DFT results

Q: What does r2SCAN+D3(BJ) give for rhombohedral Se [#148]?
A: The ρ is 4.808 g/cm3, the mean nearest-neighbour (NN) spacing is 2.368 Å, the a-axis length is 11.25 Å and the closest interatomic contact involving selenium is 2.368 Å.
Measurements on it find a density of 4.71 g/cm³ (rhombohedral Se6) and a = 11.4 Å (rhombohedral, X-ray diffraction).

Q: What does PBE+SOC give for NaI [Fm-3m]?
A: The calculated energy gap is 3.3 eV.
In the lab, it shows a band gap of 5.89 eV.

Q: What does DFT-PBEsol give for orthorhombic Mo5B6 [#65] (+3% biaxial strain in the (010) plane)?
A: The near-Fermi-level density of states (DOS, window half-width ≈ 0.4 eV) is 0.445 states/eV per atom, the energy difference ΔE with respect to the unstrained lattice is 31.18 meV atom⁻¹ and the average in-plane stress (tensile positive) is 16.21 GPa.

Q: What does HSE06@PBE give for hexagonal SiO2 [#180] (+1.5% uniaxial strain along [1-100], other dimensions held)?
A: The calculated energy gap is 7.5 eV.
As measured, unstrained SiO2 (phase not stated) has a band gap of 8.8 eV (approximate value).

Q: What does MACE-MPA-0 (machine-learned potential) give for rhombohedral Li2Mg4CoAu [#166]?
A: The elastic stiffness coefficient c44 is 24.53 GPa.

Q: What does DFT-r2SCAN give for Li5PS4Cl2 [Amm2]?
A: The atomic volume is 18 A^3/atom.

Q: What does DFT-PBE give for ScInGa2O6 [P3m1]?
A: The electron band mass is 0.24 m0.

Q: What does DFT (LDA) give for orthorhombic TiIrO4 [#65] (-1% uniaxial strain along [001])?
A: The calculated energy gap is 0.0 eV.

Q: What does DFT-PBEsol give for orthorhombic Pd3Nb2Se8 [#55] (-3.6% uniaxial strain along [100], other dimensions held)?
A: The mean nearest-neighbour (NN) spacing is 2.465 Å, the minimum distance from Se to its nearest neighbors is 2.412 Å and the longest Se–X distance (X = first-shell neighbor) is 2.608 Å.

Q: What does DFT-PBE give for tetragonal LaNiBN [#129] (-1.5% biaxial strain in the (100) plane)?
A: The near-Fermi-level density of states (DOS, window half-width ≈ 0.2 eV) is 0.438 states/eV per atom, the energy difference ΔE with respect to the unstrained lattice is 4.711 meV atom⁻¹ and the average in-plane stress (tensile positive) is -3.455 GPa.

Q: What does DFT-PBE give for A15 V3Sn [Pm-3n] (+1% biaxial strain in the (001) plane)?
A: The ρ is 7.319 g/cm3, the mean nearest-neighbour (NN) spacing is 2.523 Å, the minimum distance from V to its nearest neighbors is 2.436 Å, the longest V–X distance (X = first-shell neighbor) is 3.073 Å and the lattice strain perpendicular to the (001) planes is -1.218 %.

Task: estimate the MACE-MPA-0 (machine-learned potential) result for cubic Cd4SnSiO8 [#216] (remark: without LO-TO splitting).
Answer: highest Γ-point phonon frequency 710 cm⁻¹